Calculated properties

Calculations on CaNiO3 (P63/mmc) with r²SCAN+U yield an enthalpy of formation of -1.77 eV per atom.
Calculations on cubic Mn₄ZrMg (F-43m, No. 216) with r²SCAN yield an enthalpy of formation of -0.02 eV per atom.